Computed values

OH-terminated Si(111) (one OH per top Si) with 0.9 OH per nm² replaced by F, 1.15 nm² slab cell by HSE06//r2SCAN+rVV10 (remark: r2SCAN+rVV10 missed its lab check on level shifts) -> change in the vacuum level from the unmodified surface, with potentials aligned deep in the slab 0.21 eV
initially bare β-Si3N4(10-10) surface at an adsorbed H coverage of 6.0 nm⁻², 1.32 nm² slab cell by HSE06//r2SCAN+rVV10 (remark: a rebuilt layer, which a real surface needn't reach) -> change in the vacuum level from the unmodified surface, with potentials aligned deep in the slab -1.11 eV
rearranged fluorinated m-HfO2(-111) with surface F, after HF adsorption to a coverage of 0.8 nm⁻², 1.31 nm² slab cell by RPBE//r2SCAN+rVV10 (remark: a rebuilt layer, which a real surface needn't reach) -> change in the vacuum level from the unmodified surface, with potentials aligned deep in the slab -0.35 eV
initially bare Si0.5Ge0.5(100)-p(2×2) with buckled dimers after adsorption of 8.2 Cl per nm², 1.23 nm² slab cell by r2SCAN+rVV10 (remark: a rebuilt layer, which a real surface needn't reach; one random arrangement of the alloy; this method missed its lab check on level shifts) -> change in the vacuum level from the unmodified surface, with potentials aligned deep in the slab 0.43 eV
4H-SiC(11-20) with 0.9 HBr nm⁻² adsorbed on the initially clean surface, 1.07 nm² slab cell by rev-vdW-DF2//r2SCAN+rVV10 (remark: r2SCAN+rVV10 missed its lab check on level shifts) -> change in the vacuum level from the unmodified surface, with potentials aligned deep in the slab 0.08 eV
HF-loaded (2.0 per nm²) AlN(0001) with 75 % F coverage relative to top-layer Al, 1.00 nm² slab cell by RPBE//r2SCAN+rVV10 (remark: a rebuilt layer, which a real surface needn't reach; the polar slab has an unscreened field) -> change in the vacuum level from the unmodified surface, with potentials aligned deep in the slab 0.10 eV
surface obtained from hydroxylated MgO(111) (13.1 bridging OH per nm²) by 3.3 OH-to-F substitutions per nm², 0.92 nm² slab cell by rev-vdW-DF2//r2SCAN+rVV10 -> change in the vacuum level from the unmodified surface, with potentials aligned deep in the slab 0.81 eV
hydroxylated monoclinic ZrO2(001), with 7.5 bridging OH per nm², after replacing 1.9 OH per nm² by Br, 1.07 nm² slab cell by RPBE//r2SCAN+rVV10 -> change in the vacuum level from the unmodified surface, with potentials aligned deep in the slab 0.62 eV